DFT results

At the r²SCAN+rVV10 level, wz-GaN:Zn,Ge with 12.5% Zn and 12.5% Ge as percentages of all cation sites (0 GPa, one Ga$_{36}$Zn$_6$Ge$_6$N$_{48}$ quasirandom supercell, spatially uniform +P to −P switching through P6_3/mmc) shows a mean anion travel with respect to the cation sublattice of 1.279 angstrom and an effective charge of an anion over its travel of -2.98 e.
According to r²SCAN+rVV10, La,V-codoped polar orthorhombic HfO$_2$ (Pca2₁) with 3.12% La and 3.12% V on the cation sites (fully relaxed, one Hf$_{30}$LaVO$_{64}$ SQS, uniform switching through the tetragonal P4_2/nmc structure) (remark: the tetragonal structure is distorted) has a mean anion travel with respect to the cation sublattice of 0.530 angstrom and an effective charge of an anion over its travel of -1.93 e.
According to r²SCAN+rVV10, wurtzite AlN with Hf on 6.25% of the cation sites and compensating vacancies on 2.08% of the cation sites ((0001) film at +1% biaxial strain, one quasi-random Al44Hf3N48 cell, uniform polarization reversal through the layered hexagonal structure) has a mean anion travel with respect to the cation sublattice of 1.112 angstrom and an effective charge of an anion over its travel of -2.99 e.
At the r²SCAN+rVV10 level, wurtzite Zn0.67Mg0.33O with Ca on 4.17% of the cation sites (stress-free, one quasi-random Zn30Mg16Ca2O48 cell, uniform polarization reversal through the layered hexagonal structure) shows a mean anion travel with respect to the cation sublattice of 1.182 angstrom and an effective charge of an anion over its travel of -2.01 e.
According to r²SCAN+rVV10, wurtzite AlN with Mg on 16.7% of the cation sites and Si on 16.7% of the cation sites ((0001) film at -3% biaxial strain, one quasi-random Al32Mg8Si8N48 cell, uniform polarization reversal through the layered hexagonal structure) has a mean anion travel with respect to the cation sublattice of 1.281 angstrom and an effective charge of an anion over its travel of -2.92 e.
According to r²SCAN+rVV10, scandium-doped HfO$_2$ in the polar Pca2_1 phase, Sc on 6.25% of cation sites with compensating V_O on 1.56% of O sites (ε = +2% (biaxial), (001) film, Hf$_{30}$Sc$_2$O$_{63}$ SQS supercell, uniform P reversal, oxygen moving across the cation planes via a Pbcm structure) has a mean anion travel with respect to the cation sublattice of 0.725 angstrom and an effective charge of an anion over its travel of -2.08 e.
At the r²SCAN+rVV10 level, Y,W-codoped polar orthorhombic Hf$_{0.5}$Zr$_{0.5}$O$_2$ (Pca2₁) with 12.5% Y and 6.25% W on the cation sites (mechanically free, single SQS configuration Hf$_{13}$Zr$_{13}$Y$_4$W$_2$O$_{64}$, uniform polarization flip, spacer layers turn polar and polar layers turn into spacers) shows a mean anion travel with respect to the cation sublattice of 0.519 angstrom and an effective charge of an anion over its travel of -1.95 e.
At the r²SCAN+rVV10 level, wurtzite GaN with Ca on 16.7% of the cation sites and Zr on 16.7% of the cation sites ((0001) film at -2% biaxial strain, one quasi-random Ga32Ca8Zr8N48 cell, uniform polarization reversal through the layered hexagonal structure) shows a mean anion travel with respect to the cation sublattice of 1.320 angstrom and an effective charge of an anion over its travel of -2.95 e.
According to r²SCAN+rVV10, wz-GaN:Be,Sn with 4.17% Be and 4.17% Sn as percentages of all cation sites (0 GPa, one Ga$_{44}$Be$_2$Sn$_2$N$_{48}$ quasirandom supercell, spatially uniform +P to −P switching through P6_3/mmc) has a mean anion travel with respect to the cation sublattice of 1.274 angstrom and an effective charge of an anion over its travel of -2.97 e.
At the r²SCAN+rVV10 level, polar orthorhombic (Pca21) ZrO2 with Be on 3.12% of the cation sites and compensating vacancies on 1.56% of the O sites ((111) film at +2% biaxial strain, one quasi-random Zr31BeO63 cell, uniform polarization reversal with the polar and spacer layers swapping roles) shows a mean anion travel with respect to the cation sublattice of 0.431 angstrom and an effective charge of an anion over its travel of -2.02 e.
At the r²SCAN+rVV10 level, sodium-doped HfO$_2$ in the polar Pca2_1 phase, Na on 6.25% of cation sites with compensating V_O on 4.69% of O sites (zero stress, single Hf$_{30}$Na$_2$O$_{61}$ SQS, homogeneous polarization switching via Pbcm, O ions crossing the cation planes) shows a mean anion travel with respect to the cation sublattice of 0.755 angstrom and an effective charge of an anion over its travel of -1.96 e.
At the r²SCAN+rVV10 level, Si,Ti-codoped polar orthorhombic HfO$_2$ (Pca2₁) with 6.25% Si and 6.25% Ti on the cation sites (mechanically free, single SQS configuration Hf$_{28}$Si$_2$Ti$_2$O$_{64}$, uniform polarization flip, spacer layers turn polar and polar layers turn into spacers) (remark: the polar phase is strongly distorted) shows a mean anion travel with respect to the cation sublattice of 0.349 angstrom and an effective charge of an anion over its travel of -1.91 e.
According to r²SCAN+rVV10, polar orthorhombic (Pca21) Hf0.5Zr0.5O2 with Sc on 6.25% of the cation sites and W on 3.12% of the cation sites (stress-free, one quasi-random Zr15Hf14Sc2WO64 cell, uniform polarization reversal with oxygen crossing the cation planes, through Pbcm) has a mean anion travel with respect to the cation sublattice of 0.697 angstrom and an effective charge of an anion over its travel of -2.03 e.
According to r²SCAN+rVV10, strontium-doped Hf$_{0.5}$Zr$_{0.5}$O$_2$ in the polar Pca2_1 phase, Sr on 3.12% of cation sites with compensating V_O on 1.56% of O sites (ε = +1% (biaxial), (111) film, Zr$_{16}$Hf$_{15}$SrO$_{63}$ SQS supercell, uniform P reversal, oxygen moving across the cation planes via a Pbcm structure) has a mean anion travel with respect to the cation sublattice of 0.713 angstrom and an effective charge of an anion over its travel of -2.02 e.
According to r²SCAN+rVV10, hexagonal wurtzite Al$_{0.67}$Sc$_{0.33}$N with a cation-site Hf fraction of 4.17% and an anion-site C fraction of 4.17% (0 GPa, one Al$_{30}$Sc$_{16}$Hf$_2$C$_2$N$_{46}$ quasirandom supercell, spatially uniform +P to −P switching through P6_3/mmc) has a mean anion travel with respect to the cation sublattice of 0.967 angstrom and an effective charge of an anion over its travel of -3.07 e.
According to r²SCAN+rVV10, wurtzite Al0.75Sc0.25N with Mg on 8.33% of the cation sites and Si on 8.33% of the cation sites (stress-free, one quasi-random Al28Sc12Si4Mg4N48 cell, uniform polarization reversal through the layered hexagonal structure) has a mean anion travel with respect to the cation sublattice of 1.067 angstrom and an effective charge of an anion over its travel of -3.03 e.